DFT results

Crystal & Symmetry & System & Functional & Lowest optical-branch frequency at the BZ center (negative for an imaginary mode) [1/cm] \\
\hline
TaCoRh & C2/m & -1% biaxial strain in the (001) plane & r2SCAN meta-GGA & 112.4 \\